N₂H₄(ads) → 2 NH₂(ads) on Mo(321) with 6.3 preadsorbed Br atoms per nm², slab cell with a surface area of 1.11 nm² by harmonic transition-state theory on rev-vdW-DF2 (remark: this method missed its lab check on clean surfaces' barriers; any barrier to entering the layer is left out) -> common logarithm of the reaction probability per surface collision from the gas phase at 300 °C, layer blocking not included 0.0
the reaction (CH3)2NNH2* → N(CH3)2* + NH2* on Ru(0001) precovered with 11.8 F per nm², 1.02 nm² cell by harmonic transition-state theory on RPBE//rev-vdW-DF2 (remark: the barrier may be too high, as the path starts above the reactants' lowest state; any barrier to entering the layer is left out; may be too fast, as any rise to the separated fragments isn't counted) -> common logarithm of the reaction probability per surface collision from the gas phase at 300 °C, layer blocking not included -19.8